crystal	space group	functional	result
U2Nb3Ge4 (uranium niobium germanide)	Pnma, No. 62	r2SCAN	largest spin moment within a sphere 2.21 μB; mean spin splitting in the top 1 eV of filled states 0.013 eV; mean spin splitting in the bottom 1 eV of empty states 0.021 eV; best other order less best altermagnet 4.7 meV per magnetic atom
CaCrO(PO4)	C2/c, No. 15	r2SCAN+U	largest spin moment within a sphere 2.26 μB; best other order less best altermagnet -1.8 meV per magnetic atom
PaNbMoO6 (protactinium niobium molybdenum oxide)	P-31c, No. 163	r2SCAN+U	largest spin moment within a sphere 1.83 μB
LiMnAs2O7	P1, No. 1	r2SCAN+U	largest spin moment within a sphere 3.33 μB
Li2PaS3	C2/m	r2SCAN	largest spin moment within a sphere 0.91 μB
TiNbV intermetallic	P4/nmm, No. 129	r2SCAN	largest spin moment within a sphere 1.69 μB
Mn16SiC4	C2/m, No. 12	r2SCAN	largest spin moment within a sphere 3.95 μB
V12Au3Al intermetallic	Pmmm, No. 47	r2SCAN	largest spin moment within a sphere 1.22 μB; mean spin splitting in the top 1 eV of filled states 0.026 eV; mean spin splitting in the bottom 1 eV of empty states 0.035 eV; largest spin polarisation of a current 6 %
Cr2CAs	R-3m, No. 166	r2SCAN	largest spin moment within a sphere 2.06 μB
CsGdMgTe3 (cesium gadolinium magnesium telluride)	Cmcm, No. 63	r2SCAN+rVV10	largest spin moment within a sphere 7.03 μB; best other order less best altermagnet -1.0 meV per magnetic atom
C4H16Ga2MnN4S4	C2/c, No. 15	r2SCAN+rVV10	largest spin moment within a sphere 4.23 μB; best other order less best altermagnet -0.8 meV per magnetic atom
Bi2MnS4 (bismuth manganese sulfide)	Fd-3m, No. 227	r2SCAN+rVV10	largest spin moment within a sphere 4.18 μB